Computed values

formula & symmetry & method & result \\
\hline
Co$_5$Si$_2$B & I4/mcm, No. 140 & DFT (r2SCAN) & electrons per atom (filled shells, Co 3d) 7.9; band centre from the Fermi level (filled shells, Co 3d) -2.72 eV; electrons per atom (filled shells, Si 3p) 3.0; band centre from the Fermi level (filled shells, Si 3p) -5.11 eV; electrons per atom (filled shells, B 2p) 2.7; band centre from the Fermi level (filled shells, B 2p) -5.31 eV \\
La$_3$RuZn & P$\bar{1}$, No. 2 & DFT (r2SCAN) & bulk modulus 36 GPa \\
ordered CoIn$_{0.2}$Al$_{0.8}$ & P4/mmm, No. 123 & DFT (r2SCAN) & elastic constant (C11) 269 GPa; elastic constant (C12) 89.8 GPa; elastic constant (C13) 109 GPa; elastic constant (C33) 278 GPa; elastic constant (C44) 135 GPa; elastic constant (C66) 134 GPa \\
Cs2Al2O(OH)6 & Aea2 & DFT (r2SCAN) & mean electron mass 0.45 m_e \\
Pd$_3$Au$_2$Ge & Cmmm, No. 65 & DFT (r2SCAN) & permittivity at 633 nm (ε1) -6.5; permittivity at 633 nm (ε2) 16 \\
CsVSe$_3$ & C222$_1$, No. 20 & r2SCAN+rVV10 & reflectance (450 nm) 25 %; reflectance (550 nm) 33 %; reflectance (633 nm) 37 %; reflectance (650 nm) 37 % \\
C$_{32}$H$_{34}$N$_2$O$_2$S$_2$ & P$\bar{1}$, No. 2 & DFT (r2SCAN) & r2SCAN gap without the coupling 0.66 eV \\
Y10Ta4O25 & Pm & DFT (r2SCAN) & cohesive energy with spin-orbit coupling 7.28 eV/atom \\